Computed values

* h-BN-like BeO with 25% Zn substitution on the cation sublattice, layers constrained to be planar, stress-free, one quasi-random Be36Zn12O48 cell: r2SCAN (remark: not checked against measurements) ΔE vs. wurtzite (B4) 245.2 meV per formula unit
* Ru growth on Ru(0001) by thermal ALD, half-cycle A: RuH2(PF3)4, half-cycle B: CH3CH2OH, doses: 10 Pa for 2 s then 100 Pa for 10 s, with 5 s purges: a mean-field microkinetic model on optB88-vdW//rev-vdW-DF2 (worse than guessing on published processes) (remark: this model missed its lab check; unlimited, CVD-like growth from an endless supply of gas, with solid C favoured) net number of Ru atoms deposited per unit area per cycle at 100 °C 0.35 atoms/nm², net number of Ru atoms deposited per unit area per cycle at 400 °C 0.61 atoms/nm²
* the reaction CH3CCHC* → CH2CCHC* + H* on Al/Ru-terminated RuAl(110): harmonic transition-state theory on optB88-vdW//rev-vdW-DF2 (remark: the same calculation in rev-vdW-DF2 missed its lab check on barriers) 200 °C forward rate constant, log10(k/s⁻¹) 9.1, 300 °C forward rate constant, log10(k/s⁻¹) 9.7, 400 °C forward rate constant, log10(k/s⁻¹) 10.1, log10 of the site-normalized backward rate constant in s⁻¹ at unit coverages, 300 °C 8.2
* clean (110) surface of molybdenum, band of the C-H stretch of CH3 bonded to C (the higher in wavenumber of 2 such; one mode per cell) at the reacting site before the step Et* → CH2=CH2* + H* (earlier: Et is adsorbed alone), 1.1 nm² cell: PBEsol (remark: such values missed their lab check in r2SCAN+rVV10) band position (harmonic approximation) 2978 cm^-1
* initially clean Ir(100) after adsorption of 0.9 F atoms per nm², reaction F(g) → F(surface), 1.18 nm² cell: r2SCAN+rVV10 (remark: this method missed its lab check) mean energy of reaction for building up this coverage from zero -3.84 eV
* the aqueous cleavage of the Si-O bond of Si(OH)3-OTi(OH)3 (a cluster model of a silicate of Ti) by HF with H3O⁺, 3 further explicit waters, etchant at 1 mol/L, its parts already together, associative path: ωB97M-V/C-PCM//B3LYP-D4 (remark: this method missed its lab check; the change with temperature is unreliable; the metal has fewer neighbors than in many solids, so may react far more easily than its film; the metal may hold too few waters; forms with a further bridge, which can be much lower, were left out) log10 of the Eyring rate constant per bond (s⁻¹) at 80 °C and 1 M preassociated etchant 8.9
* hafnium nitride (HfN) (space group Fm-3m), substrate-free layer, 1.17 nm thick, parallel to the (111) plane, 9 atomic layers, both faces Hf-terminated: RPBE on rescaled r2SCAN geometries (remark: not checked against measurements) per-atom excess energy E_exc vs. bulk (0 K, extra atoms vs. Hf metal) 0.228 eV/atom, excess energy per unit nominal surface area at 0 K with metallic hafnium as the reference for surplus atoms 1.83 J/m^2
* amorphous indium gallium oxide with an atomic In:Ga ratio of 1:2, O atom (bonded to 2 In and 2 Ga; 2.81 Å from the defect) at an O vacancy (charge 0; the missing O was bonded to 2 In and 1 Ga; nearest metals Ga at 1.5 Å, In at 1.8 Å, In at 2.3 Å, Ga at 3.4 Å and Ga at 3.4 Å): r2SCAN (remark: not checked against measurements; a learned potential made the glass; with the core hole its sign may differ) O 1s BE shift (initial state only) vs. mean O BE of the defect-free film 0.26 eV, initial-state ΔBE(O 1s) vs. the same atom without the defect 0.11 eV
* monoclinic zirconia, substitutional Pd on the Zr site, charge +2, spin 1, about C1 symmetry, nucleus: Zr with 7 O at 2.03 to 2.33 Å, 2.33 Å from the atom with the most spin: r2SCAN on HSE06 geometries (remark: hardly checked against measurements for such a metal; a lower, rearranged state exists; the isotropic part is numerically unsure by about 3 MHz; the isotropic part lacks core polarization; in a test radical the isotropic part was over 25% off the all-electron value) ⁹¹Zr Fermi contact term A_iso 8.15 MHz
* the aqueous cleavage of the Si-O bond of Si(OH)3-OAl(OH)3⁻ (a cluster model of a silicate of Al) by water (helped by H3PO4), 3 further explicit waters, etchant at 1 mol/L, an alternative to the lowest path found, associative path: ωB97M-V/C-PCM//B3LYP-D4 (remark: this method missed its lab check; the metal has fewer neighbors than in many solids, so may react far more easily than its film; the metal may hold too few waters; forms with a further bridge, which can be much lower, were left out) free energy of activation ΔG_act (25 °C, max. rise from reactants or any prior minimum) 81.7 kJ mol⁻¹
* Si3N4 on the polar faces of Al0.25Ga0.75N, Si atom (bonded to 4 N at 1.66 to 1.87 Å; 1.8 Å from the defect's centre; 2.9 Å into the amorphous Si3N4 from the interface at the N face (000-1) of Al0.25Ga0.75N) at an N vacancy (charge +1; 2.3 Å into the amorphous Si3N4 from the interface at the N face (000-1) of Al0.25Ga0.75N) in a stack: HSE06 ΔSCF (remark: atoms' shifts narrowly missed their lab check; one small model of the interface; includes a wider rearrangement of the stack; a bond of the stack has broken; a lower structure may be missing; the frozen core made Si's shifts 12% too large in test molecules) Si 2p BE shift vs. the same atom without the defect -0.04 eV
* disilicon dinitride oxide (Si2N2O) (space group Cmc2_1), N-on-O antisite defect complexed with a N-on-O antisite defect, in its lowest form at each charge: DD-r2SCAN (remark: not checked against measurements) transition level ε(0/+) measured from the VBM 2.64 eV, pressure coefficient of the (+1/0) transition level relative to the valence band maximum 8 meV/GPa, pressure coefficient of EC − ε(+1/0) 55 meV/GPa
* m-hafnium oxide, substitutional Sn on the Hf site complexed with a native O interstitial, charge -1, spin 1/2, about C1 symmetry, nucleus: Hf with 7 O at 2.04 to 2.25 Å, 3.19 Å from the atom with the most spin: HSE06 (remark: this charge is never the stable one) Voronoi atomic spin population ρ -0.006 electrons, d-orbital spin population in the atom's PAW sphere -0.006 electrons
* 4H-silicon carbide, substitutional Al on the Si site complexed with substitutional Mg on the Si site, 4H polytype, charge 0, spin 3/2, on the hexagonal site of Si and the quasi-cubic site of Si, about Cs symmetry, nucleus: Si with 4 C at 1.85 to 1.89 Å, 3.84 Å from the atom with the most spin, mean of 4 alike: DD-PBE0 on HSE06 geometries Voronoi atomic spin population ρ 0.007 electrons
* MoO2Br2 adsorbed on Si-terminated Mo3Si(110) precovered with 16.3 O per nm², 1.35 nm² cell: rev-vdW-DF2 (remark: the surface itself rearranges; the layer rearranges into a lower form than its reference; it may split as it lands; the layer has a lower arrangement that the search missed; the search may have missed a lower arrangement of the layer; may include a further rebuilding of the surface) shortest O–Si bond length between adsorbate and surface 1.63 angstrom, largest Mo-Br bond length inside the adsorbate 2.39 angstrom, largest Mo-O bond length inside the adsorbate 1.88 angstrom
* ordered Mg0.5Zn0.5O (space group Pmc2_1), substitutional Cr on the Mg site, an ordered alloy: DD-RSH-CAM dNN(Cr–O) at q = +2 1.76 angstrom, magnitude of the Cr displacement from its lattice site for defect charge +2 0.01 angstrom, dNN(Cr–O) at q = +1 1.88 angstrom, magnitude of the Cr displacement from its lattice site for defect charge +1 0.06 angstrom, dNN(Cr–O) at q = 0 1.98 angstrom, magnitude of the Cr displacement from its lattice site for defect charge 0 0.02 angstrom
* (110) surface of CuCl, ligand transfer Cl* + Hacnac → acnac* + HCl (acnac = 4-iminopent-2-en-2-olate), which hands acnac to a top Cu atom (originally bonded to 3 Cl), 1.60 nm² cell: rev-vdW-DF2//r2SCAN+rVV10 (remark: not checked against measurements; the product has a lower form; the whole slab distorted, so it may not be the real surface) overall reaction energy, separated reactants to separated products 1.32 eV
* bare ZnS(110) of the F4̄3m zinc-blende polymorph, etch step SF6(g) → F and SF5, at the surface (SF6 breaking its S-F bond), 1.22 nm² cell: rev-vdW-DF2//r2SCAN+rVV10 (remark: not checked against measurements; other bonds change too) energy of reaction, separated reactants to product 0.88 eV
* amorphous indium gallium oxide with an atomic In:Ga ratio of 1:1, O atom (neighbours Ga at 1.77 Å (which has 4 O), Ga at 1.79 Å (4 O)), defect-free, quenched sample 8, 1 eV broadening, energy scale calibrated to ZnO's measured peak: r2SCAN with a full core hole (remark: such values missed their lab check; a learned potential made the glass) E_onset (O K-edge, σ = 0.25 Mb) 531.78 eV, E_centroid (O K-edge XAS, 528–548 eV) 538.53 eV, location of the 1st of 2 maxima in the O K-edge absorption cross-section 536.1 eV, energy of the 2nd of 2 maxima in the oxygen K-edge X-ray absorption spectrum 539.6 eV
* pentamolybdenum trisilicide (Mo5Si3) (space group I4/mcm), N in an interstitial position complexed with a Mo monovacancy, vacancy on the 16k Mo site, in a hole beside the vacant site: r2SCAN (remark: not checked against measurements) formation energy relative to the most stable N site in the extreme Mo-rich limit, where a native defect has zero formation energy 1.75 eV, formation energy relative to the most stable N site in the extreme Si-rich limit, where a native defect has zero formation energy 0.59 eV, formation energy relative to the most stable N site, at the midpoint of the chemical potential range 0.91 eV
* Pd2Si (space group P-62m), interstitial Si: RPBE + transition-state theory with r2SCAN vibrations (remark: the same calculation in r2SCAN missed its lab check on diffusion in compounds; the vibrations may not be converged with the k-points; a lower path may exist; the crystal distorts easily, so it may depend on the cell; may be far off, as the crystal is nearly unstable) log₁₀(Dd / cm² s⁻¹) of the defect itself at 300 °C, perpendicular to the c axis -23.4
* amorphous indium gallium zinc oxide with an atomic ratio of In:Ga:Zn = 1:3:6, O atom (bonded to 1 In, 1 Ga and 2 Zn; 2.79 Å from the defect) at interstitial H (charge -1; as H on metal; nearest metals Zn at 1.7 Å, Zn at 1.9 Å, Zn at 2.0 Å, Zn at 3.1 Å and Zn at 3.4 Å): r2SCAN (remark: such values missed their lab check; a learned potential made the glass; usually not the lowest form at this charge; includes a lasting rearrangement of the glass) C_Q(¹⁷O) -2.77 MHz, asymmetry parameter of the nuclear quadrupole interaction 0.86
* Si(100)-(2×1), with one H on each dimer atom, etch step (*Si)2(*SiH)Si• + FNO(g) → (*Si)2(*SiH)SiF + NO(g) (the dangling bond taking F from FNO), 1.18 nm² cell: r2SCAN+rVV10 (remark: its k-points omit Γ, so the gap may be too wide) pre-reaction highest occupied energy level of the slab with respect to vacuum -5.11 eV, lowest unoccupied level of the slab relative to the vacuum level before reaction -3.98 eV
* CuBr(110), reaction Cu* + Br* + HCl(g) → CuCl* + HBr(g) at a top Cu atom (originally bonded to 3 Br), 1.78 nm² cell: HSE06-D3(BJ)//r2SCAN+rVV10 (remark: not checked against measurements; the whole slab distorted, so it may not be the real surface) reaction energy for uptake of the ligand 0.30 eV
* LaCu2Si2 (space group I4/mmm), (101) top surface, current along [010], single crystal with fully diffuse surfaces: r2SCAN + a Boltzmann size-effect model (remark: not checked against measurements; its bulk resistivity comes from a calculation that missed its lab check) electrical resistivity as a 5 nm thin film at 295 K 32.7 μΩ·cm, electrical resistivity as a 10 nm thin film at 295 K 23.2 μΩ·cm, electrical resistivity as a 20 nm thin film at 295 K 18.0 μΩ·cm
* aqueous conversion of [Zr(C5HF6O2)(OH)3(H2O)] (octahedral, singlet, ligand bound by 2 carbonyl O) to [Zr(C5HF6O2)(OH)3(H2O)2] (capped trigonal prismatic, singlet, ligand bound by 2 carbonyl O), balanced by liquid water; ligand, in any protonation state: hexafluoroacetylacetonate: ωB97M-V/SMD//B3LYP-D4 with 12 explicit outer waters and a learned potential's vibrations (remark: not checked against measurements; unsure by about 10 kJ/mol) standard Gibbs free energy change at 25 °C 6.0 kJ mol⁻¹
* gas-phase ion-pair formation e⁻ + BMe2(tBu) → BMe2⁺ + tBu⁻ + e⁻: PBE0-D3(BJ)//ωB97X-D3(BJ) (remark: not checked against measurements) thermochemical threshold at 0 K 10.05 eV
* a 5-atom Mn cluster on bare wurtzite ZnO(10-10), lowest form found, unreacted with the surface: r2SCAN+rVV10 (remark: this method missed its lab check; the intact adatom is only metastable; the flat form isn't level) energy released per atom when isolated adatoms aggregate into the cluster (positive if exothermic) 0.23 eV
* cobalt (Co) (space group P6_3/mmc), step along the [1-210] direction, of the type produced by an offcut toward (10-10), on the (10-11)-oriented surface, unreconstructed, terrace ending in a close pair of planes, one layer high, from the vicinal (20-21) surface with terraces 8.0 Å wide, lowest-energy edge termination in PBEsol, whose least coordinated atom is Co with 8 neighbours: PBEsol (remark: the same calculation in r2SCAN+rVV10 missed its lab check; depends on the convention for the terraces' area, here their perpendicular projection) step energy per repeat unit along the edge 103 meV, step formation energy β per unit length 42.0 meV/Å
* F + Ga(CH3)3 → HF + Ga(CH2)(CH3)2 (abstraction, gas phase): CCSD(T)//ωB97X-D3(BJ) ΔH_rxn at 298 K -152.7 kJ mol⁻¹
* the aqueous cleavage of the Ga-As bond of Ga(OH)2(H2O)-AsH2 (a cluster model of GaAs) by H2SO4, 3 further explicit waters, etchant at 1 mol/L, its parts already together, a path on which the metal first binds the new group: ωB97M-V/C-PCM//B3LYP-D4 (remark: this method missed its lab check; includes the metal's uptake of water; the metal may hold too few waters) ΔG of the product complex vs. separated reactants (25 °C) -64.3 kJ mol⁻¹
* capacitor at V = 0 (film: wurtzite Al0.86B0.14N (0001), both electrodes: NbN (111) with Nb termination), 8 cation planes thick, ordered alloy with zigzag chains of the rarer cation, rock-salt NbN strained to fit the film, single domain: LDA on r2SCAN+rVV10 geometries (remark: the same calculation in HSE06 missed its lab check; an electrode reconstructed; an interface reacted) n-type Schottky barrier with polarisation pointing away from the interface 1.76 eV, EC − EF at the interface that the polarisation points towards 2.15 eV, φBp at the interface where P points from the electrode into the film 2.78 eV, hole Schottky barrier height with polarization pointing toward the interface 2.38 eV